{"formula": "K2BaTa2O7", "sg": "I4/mmm", "case": "at 8 GPa", "xc": "DFT (PBEsol)", "remark": "without LO-TO splitting", "highest phonon wavenumber at q = 0 (without LO–TO splitting) [cm⁻¹]": 838}